{"compound": "Ga2CuRh3", "space_group": "#164", "method": "r²SCAN", "energy required to release solid Ga [eV/atom]": 1.69}